We ran DD-r2SCAN on the Zn_Ga-B_Ga complex in hexagonal gallium nitride (lowest-energy configuration for each charge state) (remark: not checked against measurements) and found that its relaxation volume at charge -1, Fermi level at the top of the valence band is -11.1 Å3, its V_rel (q = -1, E_F = CBM) is -17.1 Å3, its biaxial strain coefficient of the formation energy ((001) plane, tensile strain positive) in charge state -1, Fermi energy at the valence-band maximum is 245 meV/%, its minimum ∂E_form/∂ε over orientations, uniaxial tension along [100] with lateral relaxation, charge state -1, Fermi level at E_v is 69 meV/% and its maximum strain derivative of the defect formation energy over orientations, uniaxial tension along [100], charge state -1, Fermi level at the VBM is 92 meV/%. We ran HISS on oxygen vacancy near the a-La2O3/a-SiO2 interface (at a depth of 6.1 Å in amorphous La2O3 from interface 1) (remark: one site in one model; a nearby site is lower; a lower state of another sort isn't counted; includes a wider rearrangement of the stack; a lower structure may be missing; the same calculation in HSE06 missed its lab check) and found that its +2/+1 trap level above the valence band edge of amorphous La2O3 is 3.75 eV. When a top Cu atom (originally bonded to 3 Cl) carrying 1 H (the surface has 1 Cl fewer) on CuCl(110) facet (1.60 nm² slab cell) is calculated with r2SCAN+rVV10 (remark: the whole slab distorted, so it may not be the real surface), the Bader charge of the Cu atom is 0.51 e, the outward shift of the Cu atom is -0.51 Å, the d_min(Cu–surface) is 2.32 Å and the N_b(Cu–surface), remaining is 2. When the reaction Ti-O + NH3 → Ti-NH2 + H-O of one molecule with one Ti-O bond in a-TiSi2O6 (single reaction site picked for a low TS: breaking bond 1.82 Å, first shell of attacked Ti 4 O, first shell of leaving O 2 Ti, angle at leaving atom 131°) is calculated with r2SCAN+rVV10 (remark: this method missed its lab check on reaction energies; a learned potential made the glass; other bonds change too; the search is unsure in glasses with a metal), the ΔE_rxn (vs. free molecule + empty glass, negative = favourable) is -0.24 eV. We ran DFT-r2SCAN on an unsupported 1.26-nm-thick nanosheet with (100) faces, made of Cu3Al (#59) (with a the shorter of a and b, 6 atomic layers, 300 K, current flowing along [010]) (remark: not checked against measurements) and found that its width-normalized ballistic conductance is 13.9 G₀/nm, its ballistic conductance per unit area is 0.859 ×10¹⁵ S/m², its bulk-normalized ballistic conductance per area is 0.912 and its conductivity relative to bulk at the same constant relaxation time is 0.756. We ran r2SCAN+rVV10 on the etch reaction InF3(s) + 3 iPrOH(g) → In(OiPr)3(g) + 3 HF(g) of bulk InF3 (R-3c) and found that its overall reaction energy, normalised to the number of atoms removed is 4.44 eV. We ran harmonic transition-state theory on optB88-vdW//rev-vdW-DF2 on Al(CH3)2ClF* → Al(CH3)ClF* + CH3* on D0₂₃ ZrAl3(110) (Al-terminated) (remark: the same calculation in rev-vdW-DF2 missed its lab check on barriers) and found that its log10 k_fwd (s⁻¹) at 200 °C is 1.4, its log10 k_fwd (s⁻¹) at 300 °C is 3.2, its log10 k_fwd (s⁻¹) at 400 °C is 4.4 and its log10 of the reverse rate constant in s⁻¹ at 300 °C, per site at unit coverages is 2.2. We ran RPBE at r2SCAN's lattice on the V_As-Si_As complex in zinc-blende gallium arsenide (charge +2, Cs symmetry, local vibrational mode: the 2nd highest of 3) and found that its ω_harm (64-site cell, 1 k-point) is 406 1/cm. When the conversion of surface-bound HCHO to surface-bound CH2 and one O adatom on Ru(0001) with acac preadsorbed at an areal density of 2.5 nm⁻² (1.59 nm² cell, acac: acetylacetonate) is calculated with rev-vdW-DF2 (remark: not checked against measurements), the ΔE of reaction with adsorbates at infinite separation is -0.95 eV. We ran DFT-r2SCAN on an O atom (bonded to 2 In and 2 Ga; to 2 In and 1 Ga without the defect; 3.77 Å from the defect) at an O vacancy (charge +2; the missing O was bonded to 3 In and 1 Ga; nearest metals In at 2.3 Å, In at 2.3 Å, Ga at 2.5 Å, In at 2.9 Å and Ga at 3.6 Å) in amorphous In-Ga-O with In:Ga = 1:2 (remark: such values missed their lab check; a learned potential made the glass; includes a lasting rearrangement of the glass) and found that its ¹⁷O C_Q is 3.04 MHz and its η (EFG) is 0.69. We ran DFT-r2SCAN on off-center substitutional Cl at the Al site in Al8Mo3 (#12) (Al on Wyckoff site 4i with its nearest neighbor (Al) at 2.65 Å, monoclinic β = 101°) and found that its ΔV_rel, 220-site supercell is 6.8 Å3, its shortest defect–Al distance is 2.41 Å and its Δr(Cl), displacement of the defect atom from the site centre is 0.75 Å. We ran rev-vdW-DF2 on CH3 on Al/Ni-terminated NiAl(110) + 1.2 iPr-amd/nm² precoverage (1.64 nm² cell, iPr-amd: N,N'-diisopropylacetamidinate) and found that its adsorbate net charge from Bader charge analysis is -0.59 e, its Δφ on adsorption is -0.10 eV and its ω_max of the adsorbate (harmonic) is 2916 1/cm. We ran PBEsol on HSE06 geometries on Ga on Si's site next to interstitial H in zinc-blende SiGe (F-43m) (an ordered alloy, charge -1, spin 1/2, about Cs symmetry, nucleus: Ge with 1 H at 1.72 Å, 2 Si at 2.36 Å and 1 Ga at 2.40 Å, 3.29 Å from the atom with the most spin) (remark: this charge is never the stable one; probably depends on the cell's size) and found that its net unpaired spin inside the atomic Voronoi polyhedron is 0.084 electrons. When a Be_N center in Ta4N5 (#87) (lowest-energy inequivalent site) is calculated with PBEsol on r2SCAN geometries (remark: not checked against measurements), the heat of solution of beryllium (references: bulk Be, N2) is 3.21 eV. We ran DFT-PBEsol on wurtzite ZnO with Be on 25% of the cation sites ((0001) film at -3% biaxial strain, one quasi-random Zn36Be12O48 cell, uniform polarization reversal through the layered hexagonal structure) (remark: the same calculation in r2SCAN+rVV10 missed its lab check; real films switch at far lower fields) and found that its E_c (intrinsic, max. path slope, forward) is 43.6 MV/cm and its E_c (intrinsic, max. path slope, backward) is 46.4 MV/cm. When Be on B's site next to interstitial H in BN (F-43m) (charge 0) is calculated with DFT-r2SCAN (remark: such values missed their lab check, which had only other elements), the initial-state B 1s core-level binding energy shift relative to the pristine crystal, averaged over 2 atoms at 2.4 Å from the defect center (lower value of 2 inequivalent site types at that distance) is 0.01 eV, the average initial-state B 1s core-level shift (CLS, binding-energy scale) from pristine bulk for 2 atoms in the shell 2.4 Å from the defect center, higher in value of the shell's 2 environments is 0.16 eV, the B 1s E_B(defective) − E_B(pristine) in the initial-state picture for an atom 2.5 Å from the defect centre is 0.37 eV, the B 1s E_B(defective) − E_B(pristine) in the initial-state picture for an atom 2.7 Å from the defect centre is 0.08 eV, the B 1s E_B(defective) − E_B(pristine) in the initial-state picture for an atom 2.8 Å from the defect centre is -0.13 eV and the mean initial-state B 1s binding energy shift of 2 atoms at 2.9 Å from the defect centre, relative to the pristine crystal is -0.04 eV. We ran PBEsol on HSE06 geometries on the N_O-Ag_Zn complex in wurtzite zinc oxide (#186) (charge -1, spin 1/2, about C3v symmetry, nucleus: Zn with 4 O at 1.97 to 2.01 Å, 2.96 Å from the atom with the most spin) and found that its C_Q(⁶⁷Zn) is 6.44 MHz and its net unpaired spin inside the atomic Voronoi polyhedron is 0.005 electrons. We ran DFT-r2SCAN on an O atom (bonded to 1 In and 2 Zn; to 2 In and 2 Zn without the defect; 2.51 Å from the defect) at an O vacancy with one H 2.7 Å away (charge -1; as H on metal; the missing O was bonded to 1 In, 1 Ga and 1 Zn; the metals nearest to the vacant site are Zn at 1.8 Å, In at 1.8 Å, In at 2.8 Å, In at 2.9 Å and Ga at 3.1 Å) in a-InGaZnO (In:Ga:Zn = 4:2:3) (remark: such values missed their lab check; a learned potential made the glass; metals trap two of the electrons, and in HSE06 such forms are almost never as stable as charge +1) and found that its ¹⁷O C_Q is -3.26 MHz and its η (EFG) is 0.82. We ran r2SCAN+rVV10 on a loss peak (mostly the O-H stretch of hydrogen-bonded OH bonded to two Hf) in the infrared difference spectrum (after less before, reacting groups only, field normal to the surface, 20 cm-1 line width) of the step N-H* + HfCl4 → N-HfCl3* + HCl on aminated monoclinic HfO2(001) with 3.8 bridging NH2 and 3.8 bridging OH per nm² (1.1 nm² per periodic cell) (remark: such values missed their lab check in r2SCAN+rVV10; the product may have lower forms) and found that its vibrational frequency in the harmonic approximation is 3070 1/cm. We ran optB86b-vdW on r2SCAN geometries on vacancy-mediated Os diffusion in HfN (hafnium nitride) (#225) (on the Hf sublattice, in a pair with one Hf vacancy) (remark: not checked against measurements) and found that its binding energy of the solute–vacancy pair (positive values mean binding) is 0.30 eV. When the reaction Co(tmeda)Cl2* → Co(tmeda)Cl* + Cl* on Co/Si-terminated CoSi(100) precovered with 10.2 H per nm² (1.56 nm² cell, tmeda: tetramethylethylenediamine) is calculated with rev-vdW-DF2 (remark: this method missed its lab check on clean surfaces' barriers), the forward barrier E_a,fwd, referenced to the adsorbed reactant is 0.12 eV and the TS energy vs. gas-phase reactant is -1.37 eV. When the reaction Mo(cyclo[CCHCHCHCH])(Cp)* → Mo(Cp)* + cyclo[CCHCHCHCH]* on Mo(321) is calculated with harmonic transition-state theory on r2SCAN+rVV10//rev-vdW-DF2 (remark: the same calculation in rev-vdW-DF2 missed its lab check on barriers; an adsorbate's ring lies on the surface, and has nearly left its metal), the log10 k_fwd (s⁻¹) at 200 °C is 9.0, the log10 k_fwd (s⁻¹) at 300 °C is 9.7 and the log10 k_fwd (s⁻¹) at 400 °C is 10.2. When a Zn atom (neighbours O at 1.92, 2.00 and 2.12 Å; H at 1.63 Å; nearest metal Ga at 2.93 Å; 1.64 Å from the defect) at an O vacancy with one H 3.8 Å away (charge -1; as H on metal; the missing O was bonded to 1 In, 1 Ga and 2 Zn; the metals nearest to the vacant site are Zn at 1.6 Å, In at 1.6 Å, Zn at 2.1 Å, Zn at 2.4 Å and Ga at 2.9 Å) in amorphous In-Ga-Zn oxide (In:Ga:Zn = 1:1:4) is calculated with r2SCAN ΔSCF (remark: not checked against measurements; a learned potential made the glass; it may ionize in a larger cell; metals trap two of the electrons, and in HSE06 such forms are almost never as stable as charge +1; without the cell's charged background, about 0.2 eV higher per unit of positive charge), the Zn 2p BE shift vs. mean Zn BE of the defect-free film is 0.61 eV. When the reaction O-H* + O-La(C5H5)2* → (O)2La(C5H5)* + CpH (later ligand exchange; following O-H* + LaCp3 → O-La(C5H5)2* + CpH; the grafted La is bonded to one O and two OH of the surface) on hydroxylated (0001) slab of hexagonal La2O3 bearing 10.0 OH per square nanometer of surface (in-plane supercell area 1.20 nm²) is calculated with r2SCAN+rVV10, the zero-point energy correction to the activation energy is -0.09 eV and the zero-point correction to ΔE_rxn, to the separated products is -0.03 eV.